Simulation summary

Q: What does GGA-PBE give for MgZnW2O8 (No. 3) (-2% (001) biaxial strain)?
A: The longest Mg bond length in the first coordination shell is 2.120 Å and the strain along the (001) plane normal is 1.510 %.